Computed values

We ran r2SCAN molecular dynamics on one impact of a neutral 15 eV Ar atom on clean TiN(100) surface (perpendicular incidence, nominal impact point 0.1 Å from the midpoint of the top layer's widest interatomic gap, incidence axis 1.40 and 1.58 Å from N atoms in that layer, Ts = 0 K, depth zero at the host's topmost atom and increasing into the bulk) (remark: one trajectory, not a mean) and found that its kinetic energy of the substrate at t = 66.1 fs is 3.84 eV, its kinetic energy of the substrate at t = 85.8 fs is 3.25 eV, its kinetic energy of the substrate at t = 102.6 fs is 6.05 eV, its kinetic energy of the substrate at t = 116.6 fs is 5.20 eV, its kinetic energy of the substrate at t = 130.7 fs is 6.01 eV and its kinetic energy of the substrate at t = 144.7 fs is 5.52 eV.
We ran r2SCAN molecular dynamics on one impact of a neutral 50 eV Ar atom on F- and NH-containing amorphous Si3N4 after atomic rearrangement (incidence: normal, impact parameters: 0.33 Å (H, 1.0 Å deep) and 0.78 Å (N, 1.8 Å deep), slab temperature: 0 K, depth origin: topmost host atom, positive downward) (remark: one trajectory, not a mean; a learned potential made the glass) and found that its kinetic energy of the substrate at t = 24 fs is 12.59 eV, its kinetic energy of the substrate at t = 30.1 fs is 13.64 eV, its kinetic energy of the substrate at t = 44.2 fs is 15.48 eV, its kinetic energy of the substrate at t = 77.4 fs is 21.52 eV, its kinetic energy of the substrate at t = 198.6 fs is 13.88 eV and its kinetic energy of the substrate at t = 279.6 fs is 12.33 eV.